{"compound": "Ta3MoGa2C2", "space_group": "P3m1", "method": "r2SCAN meta-GGA", "lattice constant a [Å]": 3.110, "lattice constant c [Å]": 13.33, "density [g/cm³]": 11.93, "mean distance to the nearest neighbour [Å]": 2.309}
{"compound": "Sn3SSe5", "space_group": "P3m1, trigonal", "method": "r2SCAN+D3(BJ)", "lattice constant a [Å]": 3.797, "lattice constant c [Å]": 18.54, "density [g/cm³]": 5.615, "mean distance to the nearest neighbour [Å]": 2.683}
{"compound": "HfZr3O", "space_group": "Pm-3m, cubic", "method": "r2SCAN meta-GGA", "lattice constant a [Å]": 4.534, "density [g/cm³]": 8.339, "mean distance to the nearest neighbour [Å]": 2.455}
{"compound": "Ga3AlPAs3", "space_group": "R3m, rhombohedral", "system": "at 2 GPa", "method": "HSE06 hybrid DFT", "lattice constant a [Å]": 3.947, "lattice constant c [Å]": 38.69, "density [g/cm³]": 4.695, "mean distance to the nearest neighbour [Å]": 2.402, "shortest distance from As to its first shell of neighbours [Å]": 2.423, "longest distance from As to its first shell of neighbours [Å]": 2.441}
{"compound": "ZnGa2SnN4", "space_group": "I-4, tetragonal", "method": "r2SCAN meta-GGA", "lattice constant a [Å]": 4.644, "lattice constant c [Å]": 9.213, "density [g/cm³]": 6.345, "mean distance to the nearest neighbour [Å]": 1.980}
{"compound": "Ag2HgI4", "space_group": "I-42m", "method": "HSE06 hybrid DFT", "lattice constant a [Å]": 6.607, "lattice constant c [Å]": 12.82, "density [g/cm³]": 5.481, "mean distance to the nearest neighbour [Å]": 2.841, "mean distance from Ag to its 4 nearest neighbours [Å]": 2.862, "lab value": "Ag2HgI4 (α (tetragonal)): density = 6.02 g/cm³"}
{"compound": "MnPt3O6", "space_group": "Cmmm, orthorhombic", "method": "r2SCAN meta-GGA", "remark": "not the ground state", "lattice constant a [Å]": 7.142, "lattice constant b [Å]": 10.02, "lattice constant c [Å]": 3.187, "density [g/cm³]": 10.72, "mean distance to the nearest neighbour [Å]": 2.023, "mean distance from Pt to its 4 nearest neighbours [Å]": 2.012}
{"compound": "Pd3CuAu2In6", "space_group": "R-3, rhombohedral", "method": "r2SCAN meta-GGA", "lattice constant a [Å]": 7.295, "lattice constant c [Å]": 16.21, "density [g/cm³]": 9.773, "mean distance to the nearest neighbour [Å]": 2.686}
{"compound": "Pb2MgSSe2", "space_group": "Imm2, orthorhombic", "system": "+1.5% uniaxial strain along [100]", "method": "r2SCAN meta-GGA", "lattice constant a [Å]": 4.153, "lattice constant b [Å]": 5.949, "lattice constant c [Å]": 12.52, "density [g/cm³]": 6.749, "mean distance to the nearest neighbour [Å]": 2.848, "shortest distance from S to its first shell of neighbours [Å]": 2.670}
{"compound": "V2MoTe6", "space_group": "C2/m, monoclinic", "system": "-2.25% uniaxial strain along [010]", "method": "r2SCAN+D3(BJ)", "lattice constant a [Å]": 17.25, "lattice constant b [Å]": 3.470, "lattice constant c [Å]": 8.047, "density [g/cm³]": 7.180, "mean distance to the nearest neighbour [Å]": 2.618, "shortest distance from Te to its first shell of neighbours [Å]": 2.545}
{"compound": "Al2B3N5", "space_group": "I-4m2, tetragonal", "system": "at 8 GPa", "method": "r2SCAN meta-GGA", "lattice constant a [Å]": 2.718, "lattice constant c [Å]": 19.93, "density [g/cm³]": 3.529, "mean distance to the nearest neighbour [Å]": 1.667, "shortest distance from N to its first shell of neighbours [Å]": 1.608, "longest distance from N to its first shell of neighbours [Å]": 1.803}
{"compound": "Pd3PtAg2S6", "space_group": "P-3m1, trigonal", "method": "HSE06 hybrid DFT", "lattice constant a [Å]": 6.995, "lattice constant c [Å]": 5.344, "density [g/cm³]": 6.764, "mean distance to the nearest neighbour [Å]": 2.418, "shortest distance from S to its first shell of neighbours [Å]": 2.320, "longest distance from S to its first shell of neighbours [Å]": 2.397}